First-principles data

Calculations on intact adsorbed acetic acid on monoclinic HfO2 with a fluorinated (001) face carrying bridging fluorine at an areal density of 7.6 nm⁻² (surface concentration Γ = 0.95 nm⁻²) with r2SCAN on r2SCAN+rVV10 geometries (remark: one of several forms of this termination; the surface is metastable, as it has a lower form) yield a vacuum-level shift upon adsorption (vs. the adsorbate-free surface) of -0.83 eV.